First-principles data

With LAK on r2SCAN geometries, we obtain for an O atom (bonded to 3 In and 1 Ga; 2.95 Å from the defect) at an O vacancy (charge 0; the missing O was bonded to 1 In and 3 Ga; nearest metals Ga at 1.8 Å, Ga at 2.3 Å, Ga at 2.3 Å, In at 2.4 Å and Ga at 3.6 Å) in amorphous InGaZnO4 (remark: such values missed their lab check; a learned potential made the glass; it may ionize in a larger cell; the sign means little, as η is near 1) a ¹⁷O quadrupolar coupling constant C_Q of -2.56 MHz.
With HSE06 on r2SCAN geometries, we obtain for an O atom (bonded to 2 In and 2 Zn; 2.75 Å from the defect) at an O vacancy holding two H (charge +2; as one H on metal and a hydroxyl; the missing O was bonded to 4 In; nearest metals In at 2.0 Å, In at 2.2 Å, In at 2.3 Å, In at 2.5 Å and Ga at 3.5 Å) in amorphous In-Ga-Zn oxide (In:Ga:Zn = 3:1:2) (remark: such values missed their lab check; a learned potential made the glass; includes a lasting rearrangement of the glass) a ¹⁷O quadrupolar coupling constant C_Q of -1.98 MHz.
With LAK on r2SCAN geometries, we obtain for an O atom (bonded to 2 In and 1 Ga; 2.78 Å from the defect) at interstitial H (charge +1; as a hydroxyl; nearest metals In at 2.6 Å, In at 2.6 Å, In at 3.0 Å, In at 3.1 Å and In at 3.2 Å) in amorphous In-Ga-Zn oxide (In:Ga:Zn = 10:1:1) (remark: such values missed their lab check; a learned potential made the glass; includes a lasting rearrangement of the glass) a ¹⁷O quadrupolar coupling constant C_Q of 4.32 MHz.